According to r2SCAN, Hf substituting for Ta in TaIrCoAl (P4mm) (1 in 8) has a substitution energy E$_{sub}$ of -0.2 eV. At the r2SCAN level, Zr2PtPdGa2 (Amm2) shows a lattice parameter a of 5.906 Å, a lattice constant b of 4.476 Å, a unit cell dimension c of 7.758 Å, a mass per unit volume of 10.10 g/cc, a mean distance to the closest neighbouring atom of 2.704 Å and a mean nearest-neighbour (NN) distance of gallium for a coordination number of 11 of 2.866 Å. According to PBEsol, the FePd$_{8}$ (110) surface (I4/mmm) (11.6 Å film) has a net magnetization of 0.6 μB per atom. At the r2SCAN level, Ag$_{2}$CuIn$_{4}$ (C2/m) shows a lattice parameter a of 12.48 Å, a lattice constant b of 4.361 Å, a unit cell dimension c of 5.752 Å, a mass per unit volume of 8.294 g/cc, a mean distance to the closest neighbouring atom of 2.685 Å and an interaxial angle β in the conventional cell of 109.2 °. At the HSE12 level, CsHg$_{2}$InSe$_{4}$ (I222) shows a calculated energy band gap of 2.8 eV. At the r2SCAN+SOC level, As substituting for P in Ti8C3P2N3 (P-3m1) (25% As) shows a near-Fermi-level density of states (DOS, window half-width ≈ 0.4 eV) of 0.334 states/eV per atom. At the r2SCAN level, In substituting for Pd (site 2 of 4) in HfPd9Zn2 (P4/mmm) (1 in 36) shows a lattice parameter a of 3.932 Å, a unit cell dimension c of 11.72 Å, an avg. dopant–NN distance (12 neighbors) of 2.786 Å and a relative change in mean atomic volume of 0.699 %. At the PBEsol level, the (010) surface of PtSeTe (P21/m) (5.9 Å film) shows a surface energy γ of 0.9 J/m².